First-principles data

[r²SCAN] Ti2VC2 (Cmcm): n(Ti 3d) per atom summed over filled states = 2.9, mean energy of the filled titanium 3d states measured from the Fermi level = -2.40 eV, n(V 3d) per atom summed over filled states = 3.8, mean energy of the filled vanadium 3d states measured from the Fermi level = -2.71 eV, n(C 2p) per atom summed over filled states = 3.4, mean energy of the filled carbon 2p states measured from the Fermi level = -3.82 eV
[r²SCAN] tetragonal TiIrPtAl (I4̄m2, no. 119): n(Ti 3d) per atom summed over filled states = 2.8, mean energy of the filled titanium 3d states measured from the Fermi level = -3.13 eV, n(Ir 5d) per atom summed over filled states = 8.1, mean energy of the filled iridium 5d states measured from the Fermi level = -3.63 eV, n(Pt 5d) per atom summed over filled states = 8.9, mean energy of the filled platinum 5d states measured from the Fermi level = -4.72 eV